Computed values

We ran r2SCAN-D4/SMD//B3LYP-D4 on the oxidation by aqueous H2O2 of the Si–Si bond in silicon modeled as a SiH2(SiH3)–SiH3 cluster (1 further explicit water, etchant at 1 mol/L, an alternative to the lowest path found, one-step oxidation) (remark: this method missed its lab check) and found that its free energy of activation ΔG_act (25 °C, max. rise from reactants or any prior minimum) is 118.7 kJ mol⁻¹. When Ti–O bond cleavage in Ti(OH)3-OTi(OH)3 (a cluster model of TiO2) by F⁻ in aqueous solution (4 extra explicit H2O, [etchant] = 1 M, incoming ligand coordinates to the metal first) is calculated with ωB97M-V/SMD//B3LYP-D4 (remark: this method missed its lab check; the metal has fewer neighbors than in many solids, so may react far more easily than its film; the metal may hold too few waters; ωB97M-V's barriers on metals are below measured ones; forms with a further bridge, which can be much lower, were left out), the free energy of activation ΔG_act (25 °C, max. rise from reactants or any prior minimum) is 37.3 kJ mol⁻¹ and the base-10 logarithm of the per-bond Eyring rate in s⁻¹ at 25 °C and an etchant concentration of 1 mol L⁻¹ is 6.3. We ran PBE0-D3(BJ)/SMD//B3LYP-D4 on Si–N bond cleavage in water of the SiON model cluster Si(OSiH3)2(NH2)–NHSiH3 by HF with added HCl (3 extra explicit H2O, [preassociated etchant] = 1 M, associative mechanism) (remark: this method missed its lab check; probably overstates the barrier, as another protonated group would leave first; another path, with a much lower barrier, may be taken instead; ωB97M-V's Si-N barriers are far below those from measured etch rates) and found that its free energy of activation ΔG_act (25 °C, max. rise from reactants or any prior minimum) is 31.1 kJ mol⁻¹ and its decadic logarithm of the Eyring–Polanyi rate per bond in s⁻¹ at 25 °C with the pre-formed etchant complex at 1 mol dm⁻³ is 7.3. We ran r2SCAN-D4/SMD//B3LYP-D4 on the NH3-aided aqueous reaction of water with the SiO2 model cluster Si(OSiH3)3-OH that breaks the Si–O bond (extra explicit waters: 3, etchant: 1 M, mechanism: associative) (remark: this method missed its lab check) and found that its free energy of activation ΔG_act (25 °C, max. rise from reactants or any prior minimum) is 57.7 kJ mol⁻¹ and its base-10 logarithm of the per-bond Eyring rate in s⁻¹ at 25 °C and an etchant concentration of 1 mol L⁻¹ is 2.7. When the aqueous cleavage of the Si-O bond of Si(OH)2F-OSiH3 (a cluster model of SiO2) by water (4 further explicit waters, in pure water, an alternative to the lowest path found, associative path) is calculated with PBE0-D3(BJ)/SMD//B3LYP-D4 (remark: this method missed its lab check), the free energy of activation ΔG_act (25 °C, max. rise from reactants or any prior minimum) is 60.4 kJ mol⁻¹. We ran r2SCAN-D4/SMD//B3LYP-D4 on the scission of the germanium–oxygen bond in Ge(OH)F2-OSiH3 (a molecular model for the oxide of SiGe) by HF in water (extra explicit waters: 3, etchant: 1 M, mechanism: associative) (remark: this method missed its lab check; another path, with a much lower barrier, may be taken instead) and found that its free energy of activation ΔG_act (25 °C, max. rise from reactants or any prior minimum) is 41.0 kJ mol⁻¹ and its base-10 logarithm of the per-bond Eyring rate in s⁻¹ at 25 °C and an etchant concentration of 1 mol L⁻¹ is 5.6. We ran r2SCAN-D4/SMD//B3LYP-D4 on Ti–O bond cleavage in Ti(OH)3-OTi(OH)3 (a cluster model of TiO2) by aqueous NH2OH attacking through its O atom (3 extra explicit H2O, [etchant] = 1 M, incoming ligand coordinates to the metal first) (remark: this method missed its lab check; the metal has fewer neighbors than in many solids, so may react far more easily than its film; the metal may hold too few waters; ωB97M-V's barriers on metals are below measured ones; forms with a further bridge, which can be much lower, were left out) and found that its free energy of activation ΔG_act (25 °C, max. rise from reactants or any prior minimum) is 45.0 kJ mol⁻¹ and its base-10 logarithm of the per-bond Eyring rate in s⁻¹ at 25 °C and an etchant concentration of 1 mol L⁻¹ is 4.9. We ran ωB97M-V/C-PCM//B3LYP-D4 on the aqueous cleavage of the Zr-O bond of Zr(OH)3-OZr(OH)3 (a cluster model of ZrO2) by F⁻ (3 further explicit waters, etchant at 1 mol/L, a path on which the metal first binds the new group) (remark: this method missed its lab check; the metal has fewer neighbors than in many solids, so may react far more easily than its film; the metal may hold too few waters; ωB97M-V's barriers on metals are below measured ones; forms with a further bridge, which can be much lower, were left out) and found that its free energy of activation ΔG_act (25 °C, max. rise from reactants or any prior minimum) is 63.1 kJ mol⁻¹ and its base-10 logarithm of the per-bond Eyring rate in s⁻¹ at 25 °C and an etchant concentration of 1 mol L⁻¹ is 1.7. We ran ωB97M-V/SMD//B3LYP-D4 on the reaction of H3PO4 with Ti(OH)3–OTi(OH)3 (model compound for TiO2) that cleaves the Ti–O linkage in aqueous solution (etchant at 1 mol/L, no additional explicit waters, path with prior binding of the new group to the metal) (remark: this method missed its lab check; the metal has fewer neighbors than in many solids, so may react far more easily than its film; the metal may hold too few waters; ωB97M-V's barriers on metals are below measured ones; forms with a further bridge, which can be much lower, were left out) and found that its free energy of activation ΔG_act (25 °C, max. rise from reactants or any prior minimum) is 58.5 kJ mol⁻¹ and its base-10 logarithm of the per-bond Eyring rate in s⁻¹ at 25 °C and an etchant concentration of 1 mol L⁻¹ is 2.5. We ran LC-ωPBE-D3(BJ)/SMD//B3LYP-D4 on the aqueous cleavage of the Si-C bond of Si(OH)F2-CH3 (a cluster model of a low-k organosilicate) by HF with H3O⁺ (3 further explicit waters, etchant at 1 mol/L, its parts already together, an alternative to the lowest path found, associative path) (remark: this method missed its lab check) and found that its free energy of activation ΔG_act (25 °C, max. rise from reactants or any prior minimum) is 155.8 kJ mol⁻¹. When the aqueous oxidation of the Si-Ge bond of SiH3-GeH3 (a cluster model of SiGe) by ClO⁻ (3 further explicit waters, etchant at 1 mol/L, an alternative to the lowest path found, multistep oxidation) is calculated with LC-ωPBE-D3(BJ)/SMD//B3LYP-D4 (remark: this method missed its lab check; the vibrations don't confirm a saddle; only the oxidant's O transfer was searched, and its Cl transfer may be much faster; ωB97M-V's barriers for Ge and SiGe are far above those from measured etch rates), the free energy of activation ΔG_act (25 °C, max. rise from reactants or any prior minimum) is 85.5 kJ mol⁻¹. We ran PBE0-D3(BJ)/SMD//B3LYP-D4 on the aqueous cleavage of the Si-N bond of Si(CH3)2(NH2)-NHSiH3 (a cluster model of SiCN) by HF with HCl (3 further explicit waters, etchant at 1 mol/L, its parts already together, associative path) (remark: this method missed its lab check; ωB97M-V's Si-N barriers are far below those from measured etch rates) and found that its free energy of activation ΔG_act (25 °C, max. rise from reactants or any prior minimum) is 40.4 kJ mol⁻¹ and its decadic logarithm of the Eyring–Polanyi rate per bond in s⁻¹ at 25 °C with the pre-formed etchant complex at 1 mol dm⁻³ is 5.7.